| Compound | Symmetry | Case | Method | Remark | Enthalpy of formation [eV/atom] | experiment |
|---|---|---|---|---|---|---|
| Ni$_{3}$CoGe$_{2}$Si$_{2}$ | Amm2, #38 | - | MS2 | doubtful: it includes the strain energy of another functional's geometry | -0.28 | - |
| Cd5SnS5Se | Cm | - | PBEsol | - | -0.53 | - |
| Sc$_{2}$AlCo$_{3}$ intermetallic | R$\bar{3}$m, #166 | - | AM05 | - | -0.42 | - |
| CrIBr$_{2}$ | C2, #5 | ferromagnetic | HSE06 | doubtful: it includes the strain energy of another functional's geometry | -1.02 | CrIBr2 (phase not stated): formation enthalpy -79 kcal/mol (298 K) |
| vanadium silver carbide V$_{5}$AgC$_{2}$ | Immm, #71 | - | HSE06 | - | -0.31 | - |
| BaCo$_{2}$Ga$_{5}$ intermetallic | Immm, #71 | - | r2SCAN | - | -0.31 | - |
| chromium hafnium niobium nitride CrHf$_{2}$NbN$_{4}$ | C2/m, #12 | - | PBEsol | - | -1.40 | - |
| BeZnSeTe | P3m1, #156 | - | r2SCAN | - | -0.62 | - |
| Ti$_{3}$Mo$_{5}$ intermetallic | P4/mmm, #123 | - | PBEsol | - | -0.14 | - |
| Re$_{4}$Fe$_{2}$PtCo$_{3}$ intermetallic | P4mm, #99 | - | r2SCAN | doubtful: it includes the strain energy of another functional's geometry | 0.21 | - |
| InAlPSb | P2221 | - | PBEsol+D3(BJ) | doubtful: it includes the strain energy of another functional's geometry | -0.11 | - |
| CFN | Pmmn, #59 | - | r2SCAN+D3(BJ) | - | -0.10 | - |
| Ag3In2Sn3 | R-3m | - | MACE-MPA-0 (machine-learned potential) | - | 0.06 | - |
| barium oxide Ba$_{3}$O | Cmme, #67 | - | PBEsol | - | -1.25 | - |
| NaBe4As3 | R-3m | - | HSE06 | doubtful: it includes the strain energy of another functional's geometry | -0.30 | - |
| SrNbPSe2 | P4/mmm | - | PBEsol | - | -0.86 | - |
| HfNi$_{7}$ intermetallic | P$\bar{6}$m2, #187 | - | SCAN | doubtful: it includes the strain energy of another functional's geometry | -0.14 | - |
| InZnPTe | R3m, #160 | - | LDA | - | -0.24 | - |
| ordered Cd$_{0.375}$Hg$_{0.125}$Zn$_{0.5}$Se | R3m, #160 | - | PET-OMat-S (machine-learned potential) | - | -0.59 | - |
| barium palladium oxide BaPdO$_{3}$ | P6$_{3}$/mmc, #194 | - | BEEF-vdW | - | -1.52 | - |
| In$_{4}$Al$_{3}$P$_{4}$Bi$_{3}$ | R3m, #160 | - | r2SCAN | - | -0.20 | - |
| NbCo$_{2}$Ag intermetallic | Fm$\bar{3}$m, #225 | - | r2SCAN | - | 0.26 | - |
| C$_{4}$Cl$_{3}$CoO$_{4}$Pb | R3, #146 | - | rVV10 | - | -0.82 | - |
| sodium manganese arsenide NaMnAs | P4/nmm, #129 | - | rev-vdW-DF2 | not the ground state | -0.28 | - |
| lanthanum palladium boride LaPd$_{3}$B | Pm$\bar{3}$m, #221 | - | PET-OMat-S (machine-learned potential) | - | -0.57 | - |
| Sc$_{2}$PdAuGa$_{4}$ intermetallic | Amm2, #38 | - | MACE-MPA-0 (machine-learned potential) | - | -0.68 | - |
| TiPdNi4 | F-43m | - | vdW-DF2 | - | -0.31 | - |
| scandium cobalt gallium germanide Sc$_{3}$CoGa$_{3}$Ge$_{2}$ | P$\bar{6}$2m, #189 | - | PET-OMat-S (machine-learned potential) | - | -0.67 | - |
| Sc4Bi2PSe | P4/mmm | - | r2SCAN | - | -1.20 | - |
| silver cadmium indium selenide AgCdInSe$_{3}$ | Cc, #9 | - | TM | doubtful: it includes the strain energy of another functional's geometry | -0.37 | - |
| C$_{2}$H$_{6}$ISb | Pbca, #61 | - | rVV10 | - | -0.21 | - |
| ordered Sr$_{0.5}$Ca$_{0.5}$O | P$\bar{3}$m1, #164 | P$\bar{3}$m1 configuration, 38% heteroatomic pairs | r2SCAN | - | -2.96 | - |